Simulation summary

amorphous SiO₂ with 4.1×10¹⁴ OH/cm², reaction CCTBA → Co2(CO)5(C6H10)* + CO (CCTBA = dicobalt hexacarbonyl tert-butylacetylene) at a full inhibitor layer of (dimethylamino)trimethylsilane (bound by SiMe3(NMe2) + H* → SiC3H9* + C2H7N; 2.8 per nm²), less one molecule per cell,, 1.45 nm² supercell, gas pressure 10 Pa | transition-state theory on optB88-vdW//r2SCAN+rVV10 (remark: not checked against measurements; from a constrained structure, not a true saddle; one patch of a glass that a learned potential made; the slab has a lower form; with estimated vibrations) | Arrhenius activation energy of the reaction from the adsorbed state (250 °C): 1.50 eV | log10 of the rate constant of the reaction from the adsorbed state in s⁻¹ (250 °C): 0.2 | log10 of the reverse rate constant in s⁻¹ (250 °C): 11.5 | log10 of the reaction probability per collision (250 °C): -8.4
Ru(0001) (clean surface), reaction C2H5S* → C2H5* + S* at a full inhibitor layer of diethyl sulfide (bound by Et2S → C2H5S* + C2H5*; 2.5 per nm²), in-plane cell area 1.57 nm² | r2SCAN+rVV10 (remark: this method missed its lab check on layers' densities and losses; the products may lie far above their lowest places) | reaction energy (to the adsorbed products): -0.40 eV
amorphous HfO₂ with 6.7×10¹⁴ OH/cm², reaction Hf(NMe2)4 → HfC8H24N4(H)* (in which the surface's O-H bond parts, with what it took from the surface in brackets; Hf(NMe2)4 = tetrakis(dimethylamido)hafnium) at a full inhibitor layer of HCOOH (bound by HCOOH + OH* → CHO2* + H2O; 6.7 per nm²), less one molecule per cell,, 1.19 nm² supercell, gas pressure 10 Pa | transition-state theory on r2SCAN+rVV10 (remark: not checked against measurements; an unconfirmed saddle; one patch of a glass that a learned potential made; the product can fall back, so it assumes a further step that takes 1 s; with estimated vibrations) | log10 of the net rate per site in s⁻¹, ignoring competing reactions (150 °C): -10.5 | log10 of the net rate per site in s⁻¹, ignoring competing reactions (250 °C): -12.5 | log10 of the net rate per site in s⁻¹, ignoring competing reactions (350 °C): -13.8
W(110) (clean surface), reaction AlCl3 → AlCl2* + Cl* at a full inhibitor layer of aniline (bound by aniline → C6H6N* + ½ H2; 2.7 per nm²), less one molecule per cell,, in-plane cell area 1.48 nm² | r2SCAN+rVV10 | reacting Al-Cl distance at the transition state: 2.80 Å | reacting Al-W distance at the transition state: 2.88 Å | reacting Cl-W distance at the transition state: 2.52 Å
TiN (100), bare, bis(acetylacetonato)dioxomolybdenum adsorbed, 1.78 nm² supercell, gas pressure 10 Pa | transition-state theory on r2SCAN+rVV10 (remark: not checked against measurements; crowded by its periodic images; the adsorbed molecule has a nearly broken bond) | log10 of the equilibrium fractional coverage by the intact molecule, ignoring reactions (250 °C): 0.0
bare Cu(111), reaction [C3H7O]* + Ru(EtCp)2 → EtCp* + [C3H7O]Ru(EtCp) (Ru(EtCp)2 = bis(ethylcyclopentadienyl)ruthenium) at a full inhibitor layer of isopropanol (bound by iPrOH → C3H7O* + ½ H2; 3.4 per nm²), 1.48 nm² cell | r2SCAN+rVV10 (remark: not checked against measurements) | reaction energy (from the separated reactants to the separated products): 2.53 eV
(110)-oriented silicon terminated with one hydrogen per topmost surface atom, reaction Si-H* + MoO2Cl2 → Si-Cl* + MoHO2Cl, 1.25 nm² supercell, gas pressure 10 Pa | transition-state theory on HSE06-D3(BJ)//r2SCAN+rVV10 (remark: not checked against measurements) | log10 of the rate constant of desorption of the gaseous product in s⁻¹ (250 °C): 12.4
β-Si3N4(0001) with 6.0 Cl and 6.0 NH per nm², reaction MoF6 → MoF5(Cl)* + F* (in which the surface's Si-Cl bond parts, with what it took from the surface in brackets), 1.50 nm² cell, gas at 10 Pa | transition-state theory on HSE06-D3(BJ)//r2SCAN+rVV10 (remark: r2SCAN+rVV10 missed its lab check on sticking probabilities; a product has no bond to the surface, and might desorb) | log10 of the reverse rate constant in s⁻¹ (250 °C): -10.6